Computed values

Q: What does PET-MAD-S 1.6 (machine-learned potential) give for FrK2Ag2AuBi2 in C2/m?
A: The E_form is -0.4 eV per atom.

Q: What does DFT-LDA give for a (10-11)-oriented ZrCr6Ge6 surface in P6/mmm (11.5 Å thick film)?
A: The electronic density of states near the Fermi level (within about 0.2 eV) is 0.858 states/eV per atom.

Q: What does r²SCAN give for Pd substituting for Ag (9-fold site) in CaAg4Al6 in P-6m2 (1 in 12)?
A: The substitutional energy is -2.3 eV.

Q: What does HSE give for LiCuAg3Zn4 in Imm2?
A: The electronic density of states near the Fermi level (within about 0.4 eV) is 0.231 states/eV per atom and the mixing enthalpy with respect to I4/mmm LiAg4Zn4 and I4/mmm LiCu4Zn4 is 13.42 meV per atom.

Q: What does HSE03 give for ScPdSi in P31m?
A: The electronic density of states near the Fermi level (within about 0.4 eV) is 0.427 states/eV per atom.

Q: What does rigid-ion Morse (force field) give for ZrSi2O6 in C2/c?
A: The shear modulus (VRH average) is 70.60 GPa, the VRH Young's modulus is 178.8 GPa, the Poisson's ratio (Hill) is 0.266, the longitudinal sound velocity vl (polycrystalline) is 7.891 km/s, the transverse sound velocity vt of the polycrystalline aggregate is 4.454 km/s and the elastic Debye temperature θD is 633.6 K.

Q: What does r2SCAN+rVV10 give for a (0 1 0)-oriented CaZnAs surface in C2/m (8.4 Å thick film)?
A: The E_vac − E_CBM is 2.7 eV.

Task: estimate the GGA-PBEsol result for Mg at the Si position (MgSi) (site 1 of 2) in SiO2 in C2/m (on 1 of 12 sublattice sites) (remark: doubtful: it relaxed to a cell whose proportions differ from the given one's by over 8%).
Answer: net spin magnetic moment per cell 2 μ_B and maximum local spin moment 0.314 μ_B

Task: estimate the DFT-LDA result for In at the Hf position (InHf) (next to 3 Se and 3 Te) in Hf2SnSe4Te2 in P3m1 (on 1 of 8 sublattice sites).
Answer: electronic density of states near the Fermi level (within about 0.4 eV) 0.238 states/eV per atom

Task: estimate the HSE result for Al at the Ge position (AlGe) (site 2 of 2) in SnGeTe2 in Pm (on 1 of 8 sublattice sites).
Answer: theoretical occupied-unoccupied gap 0.000 eV

Q: What does optB88-vdW give for Pt at the Cu position (PtCu) in Zr2Cu2Si2AsP in P4mm (on 1 of 8 sublattice sites)?
A: The electronic density of states near the Fermi level (within about 0.4 eV) is 0.184 states/eV per atom.

Task: estimate the HSE result for a neutral In antisite on the Sb site (InSb) in Sr2InSbO6 in P21/c (relative to the pure elements, supercell of 40 atoms) (remark: doubtful: it includes the strain energy of another functional's geometry).
Answer: formation energy 5.5 eV